DFT results

With DFT-PBEsol, we obtain for a sheet of BiTeCl (remark: doubtful) a conduction band minimum below the vacuum level of 4.09 eV.
Calculations on a sheet of SnPtSe4 (+1% biaxial strain in its plane) with revPBE yield a conduction band minimum below the vacuum level of 4.47 eV.
Calculations on a 2D slab of Bi2 Te3 with DFT-PBEsol yield a conduction band minimum below the vacuum level of 4.46 eV.
With DFT-HSE06, we obtain for a 2D slab of Pb1 Sb2 Te4 a conduction band minimum below the vacuum level of 4.18 eV.
Calculations on a 2D slab of Hf3 S4 Se2 with HSE06@PBE yield a conduction band minimum below the vacuum level of 4.62 eV.
With DFT-r2SCAN, we obtain for a 2D slab of O1 Zn1 (biaxial in-plane strain ε = +3%) a conduction band minimum below the vacuum level of 3.56 eV.
With DFT-PBEsol, we obtain for a 2D slab of Bi1 Sb1 Te3 a conduction band minimum below the vacuum level of 4.38 eV.
With SCAN, we obtain for a 2D slab of Mo1 S2 Se2 W1 a conduction band minimum below the vacuum level of 4.13 eV.
With DFT (LDA), we obtain for a 2D slab of Ge1 Sb2 Se4 (remark: doubtful) a conduction band minimum below the vacuum level of 5.68 eV.
Calculations on a sheet of HfTi3Se6S2 (on the lattice of HfSn3Se6S2) with DFT-r2SCAN yield a conduction band minimum below the vacuum level of 5.52 eV.
Calculations on a 2D slab of ordered SnS<sub>1.25</sub>Se<sub>0.75</sub> (ε<sub>yy</sub> = +1%, other strain components zero, y in-plane and ⊥ shortest lattice vector) with HSEsol (remark: doubtful) yield a conduction band minimum below the vacuum level of 4.97 eV.
With vdW-DF-cx, we obtain for a 2D slab of Mo1 S1 Se1 (biaxial in-plane strain ε = +3%) (remark: doubtful) a conduction band minimum below the vacuum level of 4.18 eV.
With DFT-PBE, we obtain for a sheet of SnO (on the lattice of CdO) a conduction band minimum below the vacuum level of 3.18 eV.
With DFT-PBE, we obtain for a 2D slab of S1 Se1 Sn1 (remark: doubtful) a conduction band minimum below the vacuum level of 5.33 eV.
With revPBE+D3(BJ), we obtain for a 2D slab of Bi1 Sb5 Se3 Te6 (uniaxial strain of -1.5% parallel to the shortest primitive vector) a conduction band minimum below the vacuum level of 4.12 eV.
With PBE+D3, we obtain for a 2D slab of S1 Sb2 Te2 (biaxial in-plane strain ε = +0.75%) (remark: doubtful) a conduction band minimum below the vacuum level of 5.45 eV.
With MS2, we obtain for a 2D slab of Ge1 S2 Se2 Sn1 (uniaxial strain of +2% parallel to the shortest primitive vector) a conduction band minimum below the vacuum level of 5.64 eV.
Calculations on a 2D slab of Ge1 S1 Se1 with HSE03 yield a conduction band minimum below the vacuum level of 5.50 eV.
Calculations on a 2D slab of S2 W1 with DFT-PBE yield a conduction band minimum below the vacuum level of 3.78 eV.
With DFT-HSE06, we obtain for a 2D slab of ordered WTe<sub>1.5</sub>S<sub>0.5</sub> (biaxial in-plane strain ε = +1.5%) (remark: doubtful) a conduction band minimum below the vacuum level of 3.82 eV.
Calculations on a 2D slab of S1 Se1 W1 with DFT-PBE (remark: doubtful) yield a conduction band minimum below the vacuum level of 3.19 eV.
Calculations on a sheet of Sb4S3SeTe2 (+2.4% uniaxial strain in its plane, at right angles to a shortest lattice vector, other dimensions held) with PBE+D3(BJ) (remark: doubtful) yield a conduction band minimum below the vacuum level of 4.59 eV.
Calculations on a 2D slab of Ga1 Se1 with DFT-PBE yield a conduction band minimum below the vacuum level of 3.79 eV.
Calculations on a sheet of MoSe2 (-1.2% uniaxial strain in its plane, at right angles to a shortest lattice vector) with DFT-PBE yield a conduction band minimum below the vacuum level of 3.79 eV.
With DFT-PBEsol, we obtain for a 2D slab of S1 Sn1 (biaxial in-plane strain ε = +1.5%) a conduction band minimum below the vacuum level of 3.30 eV.
Calculations on a 2D slab of Bi2 Ge1 Te4 (biaxial in-plane strain ε = +2%) with DFT-PBEsol yield a conduction band minimum below the vacuum level of 4.52 eV.
With HSE06@PBE, we obtain for a sheet of NbWReS6 (+1.2% biaxial strain in its plane) a conduction band minimum below the vacuum level of 4.25 eV.
With r2SCAN+rVV10, we obtain for a 2D slab of Bi3 Sb1 Te6 a conduction band minimum below the vacuum level of 4.27 eV.
With PBE0@PBE, we obtain for a 2D slab of Bi3 Sb1 Se2 Te4 (biaxial in-plane strain ε = -0.75%) (remark: doubtful) a conduction band minimum below the vacuum level of 4.14 eV.
Calculations on a 2D slab of Pt1 Se2 with DFT-r2SCAN yield a conduction band minimum below the vacuum level of 4.39 eV.
With LAK, we obtain for a 2D slab of S2 Sn1 a conduction band minimum below the vacuum level of 4.41 eV.
Calculations on a 2D slab of Cd1 F2 (uniaxial Δa/a<sub>0</sub> = +3.2% at fixed transverse dimensions, with a the shortest lattice vector) with DFT-r2SCAN yield a conduction band minimum below the vacuum level of 4.51 eV.